Simulation summary

intermediate in the aqueous cleavage of the Si-O bond of Si(CH3)3-OSiH3 (a cluster model of a low-k organosilicate) by water (helped by H2SO4), 3 further explicit waters, etchant at 1 mol/L, its parts already together, associative path; at this point: adduct by ωB97M-V/SMD//B3LYP-D4 => Si-O Wiberg bond order (bond to the leaving group) 0.30, intrinsic atomic orbital charge on the central Si 1.50 e, intrinsic atomic orbital charge on the leaving O -0.85 e
isolated Pd adatom at a close-packed step edge of W(110) by transition-state theory on r2SCAN+rVV10 (remark: this method missed its lab check on barriers; the slab's magnetism may be an artefact) => rate per path of hopping along the step's foot (25 °C) 1.9e+06 s⁻¹, rate per path of hopping along the step's foot (100 °C) 3e+07 s⁻¹, rate per path of hopping along the step's foot (250 °C) 7.3e+08 s⁻¹, rate per path of hopping along the step's foot (400 °C) 4.2e+09 s⁻¹
Eu-doped monoclinic Hf0.5Zr0.5O2 (P21/c) with Eu on 18.8% of cation sites and charge-compensating vacancies on 4.69% of O sites, stress-free, one quasi-random Hf13Zr13Eu6O61 cell by r2SCAN meta-GGA (remark: not checked against measurements) => shortest edge of the pseudocubic cell 5.223 Å, middle edge of the pseudocubic cell 5.242 Å, longest edge of the pseudocubic cell 5.366 Å
the gas-phase dissociation GeH2(OH)2⁻ → GeH2(OH)⁻ + OH by ωB97M-V//ωB97X-D3(BJ) (remark: not checked against measurements; the ion is at best metastable) => dissociation energy at 0 K 2.09 eV
freestanding (111)-oriented HfO2 thin film 5 cation layers thick, cut from the ferroelectric orthorhombic Pca2_1 phase, polar axis c, at -1.5% biaxial strain, bare by r2SCAN+rVV10 (remark: not checked against measurements) => spacing between cation layers 1 and 2 (counted from the polarization's positive face) 2.990 Å, spacing between cation layers 2 and 3 (counted from the polarization's positive face) 3.001 Å, spacing between cation layers 3 and 4 (counted from the polarization's positive face) 3.003 Å, spacing between cation layers 4 and 5 (counted from the polarization's positive face) 2.991 Å
CO2/MoSi2(110) (tetragonal phase, Mo/Si-terminated) by optB88-vdW//rev-vdW-DF2 (remark: the same calculation in rev-vdW-DF2 missed its lab check on binding energies) => harmonic free energy of adsorption at 10 Pa (200 °C) 0.26 eV, harmonic free energy of adsorption at 10 Pa (300 °C) 0.51 eV, harmonic free energy of adsorption at 10 Pa (400 °C) 0.76 eV
wurtzite GaN with Mg on 8.33% of the cation sites and Ti on 8.33% of the cation sites, stress-free, one quasi-random Ga40Mg4Ti4N48 cell by r2SCAN meta-GGA (remark: not checked against measurements) => electromechanical coupling kt² 2.3 %
amorphous In-Ga-Zn oxide (In:Ga:Zn = 2:3:1), O atom (bonded to 2 Ga and 2 Zn; 2.66 Å from the defect) at an O vacancy holding one H (charge +1; as H on metal; the missing O was bonded to 1 In and 2 Ga; nearest metals Ga at 2.0 Å, In at 2.0 Å, Ga at 2.4 Å, Ga at 3.5 Å and Zn at 3.5 Å) by LAK on r2SCAN geometries (remark: such values missed their lab check; a learned potential made the glass) => quadrupole coupling C_Q of ¹⁷O -2.05 MHz
O2 on amorphous Si3N4 bearing NH2 and NH at 4.3 and 4.3 per nm², respectively, coverage 0.86 per nm², reacted: split into O (on N) and O (on Si), 1 O-O bond opened by r2SCAN+rVV10 (remark: not checked against measurements; one small patch, and a learned potential made the glass; the surface is metastable, as it has a lower form; other products may be lower) => reactive adsorption energy from the gas (negative if exothermic) -0.33 eV
gaseous WO2(CH3O)Cl by ωB97X-D3(BJ) => dipole moment 4.02 D
a single Ru adatom on Cu(100) with Ru in a quarter of its top layer by transition-state theory on PBEsol (remark: not checked against measurements; the added element's arrangement is assumed) => rate per path of hopping in the easiest direction (25 °C) 6e-07 s⁻¹, rate per path of hopping in the easiest direction (100 °C) 0.0038 s⁻¹, rate per path of hopping in the easiest direction (250 °C) 80 s⁻¹, rate per path of hopping in the easiest direction (400 °C) 20000 s⁻¹
MoO2Cl2 adsorbed on 4H-SiC(0001) with monolayer OH termination of the top Si atoms, coverage 1.02 per nm², intact by RPBE-D3//r2SCAN+rVV10 (remark: not checked against measurements; an idealized termination) => adsorption energy (negative if bound) -0.39 eV